When Ce7Ni3 (P63mc) is calculated with HSEsol, the mean atomic volume is 26.4 Å³ per atom.